ordered SrHf$_{0.5}$Zr$_{0.25}$Ti$_{0.25}$O$_3$ (space group P4/m, tetragonal) by MACE-MPA-0 (machine-learned potential) (remark: doubtful: the cell and its end members may not have kept one structure) -> energy of mixing from Sr2HfTiO6 and Sr2HfZrO6 in the P4/mbm structure 6.976 meV/atom